DFT results

ordered CdSnAs0.5Sb1.5 (C2), uniaxial [100] strain of +3% by DFT-HSE06 → volume 33.5 Å³ per atom